amorphous Si3N4 with surface densities of 4.3 NH2 and 4.3 NH per nm², methylsilane adsorbed, 1.16 nm² cell by transition-state theory on r2SCAN+rVV10 (remark: not checked against measurements; one patch of a glass that a learned potential made; the slab has a lower form) → Arrhenius activation energy for molecular desorption (250 °C) 0.29 eV, lg(A/s⁻¹) for desorption of the undissociated molecule, T = 250 °C 15.8, log10(k_des/s⁻¹) for molecular desorption at 150 °C 12.3, log10(k_des/s⁻¹) for molecular desorption at 250 °C 13.0
fluorine-functionalized amorphous Al2O3 at a coverage of 7.2 F/nm², aniline adsorbed, 1.11 nm² cell by transition-state theory on optB88-vdW//r2SCAN+rVV10 (remark: not checked against measurements; includes a rearrangement of the surface; one patch of a glass that a learned potential made; the slab has a lower form) → Arrhenius activation energy for molecular desorption (250 °C) 1.95 eV, log10(k_des/s⁻¹) for molecular desorption at 150 °C -5.1, log10(k_des/s⁻¹) for molecular desorption at 250 °C -0.6, log10(k_des/s⁻¹) for molecular desorption at 350 °C 2.4, log10(k_des/s⁻¹) for molecular desorption at 450 °C 4.6
clean tungsten (110) surface, bis(ethylcyclopentadienyl)ruthenium adsorbed on a full inhibitor layer of pyridine (bound by pyridine → C5H4N* + ½ H2; 4.7 per nm²), less one molecule per cell,, 1.48 nm² cell by transition-state theory on rev-vdW-DF2//r2SCAN+rVV10 (remark: not checked against measurements; with estimated vibrations) → Arrhenius activation energy for molecular desorption (250 °C) 0.97 eV, log10(k_des/s⁻¹) for molecular desorption at 150 °C 6.6, log10(k_des/s⁻¹) for molecular desorption at 250 °C 8.9, log10(k_des/s⁻¹) for molecular desorption at 350 °C 10.4
amorphous SiO2 with 4.1×10¹⁴ OH/cm², Mo(CO)6 adsorbed on a full inhibitor layer of acetic acid (bound by AcOH + OH* → C2H3O2* + H2O; 3.4 per nm²), less one molecule per cell,, 1.45 nm² cell by transition-state theory on rev-vdW-DF2//r2SCAN+rVV10 (remark: not checked against measurements; one patch of a glass that a learned potential made; the slab has a lower form; with estimated vibrations) → Arrhenius activation energy for molecular desorption (250 °C) 0.40 eV, log10(k_des/s⁻¹) for molecular desorption at 150 °C 11.7, log10(k_des/s⁻¹) for molecular desorption at 250 °C 12.6
amorphous HfO2 with no terminating surface groups, HfCl4 adsorbed, 1.19 nm² cell by transition-state theory on HSE06-D3(BJ)//r2SCAN+rVV10 (remark: not checked against measurements; one patch of a glass that a learned potential made; the adsorbed molecule has a nearly broken bond) → Arrhenius activation energy for molecular desorption (250 °C) 3.87 eV, log10(k_des/s⁻¹) for molecular desorption at 150 °C -29.0, log10(k_des/s⁻¹) for molecular desorption at 250 °C -20.1, log10(k_des/s⁻¹) for molecular desorption at 350 °C -14.1, log10(k_des/s⁻¹) for molecular desorption at 450 °C -9.8
bare Ru(0001), tetrakis(tert-butoxo)hafnium adsorbed on a full inhibitor layer of acetylacetone (enol) (bound by Hacac → C5H7O2* + ½ H2; 2.5 per nm²), less one molecule per cell,, 1.57 nm² cell by transition-state theory on optB88-vdW//r2SCAN+rVV10 (remark: not checked against measurements; with estimated vibrations) → Arrhenius activation energy for molecular desorption (250 °C) 1.41 eV, log10(k_des/s⁻¹) for molecular desorption at 150 °C 4.0, log10(k_des/s⁻¹) for molecular desorption at 250 °C 7.2, log10(k_des/s⁻¹) for molecular desorption at 350 °C 9.4
TiN(111), with a full layer of O in the places of the next N, and H on one O in three, carrying the product of O-H* + RuO4 → O* and (RuO4·H)*, H2 adsorbed, 0.93 nm² cell by transition-state theory on optB88-vdW//r2SCAN+rVV10 (remark: not checked against measurements; a structure isn't fully relaxed; includes a rearrangement of the surface; the adsorbed molecule has a nearly broken bond; the reference surface relaxed to a lower form) → Arrhenius activation energy for molecular desorption (250 °C) 0.85 eV, log10(k_des/s⁻¹) for molecular desorption at 150 °C 5.6, log10(k_des/s⁻¹) for molecular desorption at 250 °C 7.5, log10(k_des/s⁻¹) for molecular desorption at 350 °C 8.8, log10(k_des/s⁻¹) for molecular desorption at 450 °C 9.8
clean molybdenum (110) surface, trimethylgallium adsorbed on a full inhibitor layer of (dimethylamino)trimethylsilane (bound by SiMe3(NMe2) → SiC5H14N* + ½ H2; 2.0 per nm²), less one molecule per cell,, 1.54 nm² cell by transition-state theory on rev-vdW-DF2//r2SCAN+rVV10 (remark: not checked against measurements; with estimated vibrations) → Arrhenius activation energy for molecular desorption (250 °C) 1.66 eV, log10(k_des/s⁻¹) for molecular desorption at 150 °C -1.4, log10(k_des/s⁻¹) for molecular desorption at 250 °C 2.4, log10(k_des/s⁻¹) for molecular desorption at 350 °C 5.0
bare Co(0001), isopropoxodimethylaluminium adsorbed, 0.84 nm² cell by transition-state theory on rev-vdW-DF2//r2SCAN+rVV10 (remark: this method missed its lab check on desorption) → Arrhenius activation energy for molecular desorption (250 °C) 1.50 eV, log10(k_des/s⁻¹) for molecular desorption at 150 °C 0.6, log10(k_des/s⁻¹) for molecular desorption at 250 °C 4.0, log10(k_des/s⁻¹) for molecular desorption at 350 °C 6.3, log10(k_des/s⁻¹) for molecular desorption at 450 °C 8.0
amorphous TiO2 with 4.1×10¹⁴ OH/cm², tetrakis(dimethylamido)hafnium adsorbed on a full inhibitor layer of butanethiol (bound by BuSH + OH* → C4H9S* + H2O; 2.7 per nm²), 1.46 nm² cell by transition-state theory on r2SCAN+rVV10 (remark: not checked against measurements; one patch of a glass that a learned potential made; with estimated vibrations) → Arrhenius activation energy for molecular desorption (250 °C) 1.84 eV, lg(A/s⁻¹) for desorption of the undissociated molecule, T = 250 °C 23.0, log10(k_des/s⁻¹) for molecular desorption at 150 °C 1.1, log10(k_des/s⁻¹) for molecular desorption at 250 °C 5.3, log10(k_des/s⁻¹) for molecular desorption at 350 °C 8.1
amorphous Ta2O5 with 4.7 OH per nm², tricarbonyl(trimethylenemethane)ruthenium adsorbed on a full inhibitor layer of acetic acid (bound by AcOH + OH* → C2H3O2* + H2O; 3.9 per nm²), 1.27 nm² cell by transition-state theory on rev-vdW-DF2//r2SCAN+rVV10 (remark: not checked against measurements; one patch of a glass that a learned potential made; the slab has a lower form; with estimated vibrations) → Arrhenius activation energy for molecular desorption (250 °C) 0.54 eV, log10(k_des/s⁻¹) for molecular desorption at 150 °C 11.1, log10(k_des/s⁻¹) for molecular desorption at 250 °C 12.4